{"formula": "tetragonal KReCl₄F₂", "sg": "I4/mmm", "xc": "TM", "remark": "doubtful: it includes the strain energy of another functional's geometry", "energy of mixing from KReF6 and KReCl6 in the Fm-3m structure [meV/atom]": -18.77}